DFT results

We ran PBEsol on Ir₂Sb₅O₁₂ (C2/m) and found that its average distance from the Sb site to its first coordination shell is 2.353 Å.

We ran r2SCAN on AlGaBSb₃ (Cm) (remark: doubtful: the result may have an error that comes from the set-up or the analysis) and found that its average distance from the Sb site to its first coordination shell is 2.455 Å.